Task: estimate the r²SCAN+rVV10 with HSE06 band edges result for Ca(100) deposited on Ge(100), coincidence cell 2 (remark: this method failed a lab check: a barrier's change between two metals on one substrate).
Answer: barrier height Φ_Bn 0.155 eV and barrier height Φ_Bp 0.516 eV

Task: estimate the r²SCAN+rVV10 result for V(110)/InP(110).
Answer: shortest nearest-neighbor distance across the interface 2.34 Å and interface dipole 0.706 eV